Computed values

O-vacancy defect near the interface of an amorphous Y2O3 film on amorphous SiO2 (3.7 Å into the amorphous Y2O3 from interface 1, at a site bonded to 3 Y) was studied in TASK (remark: one site in one model; the same calculation in HSE06 missed its lab check), where its (+1/0) charge transition level above the VBM of amorphous Y2O3 equals 3.88 eV.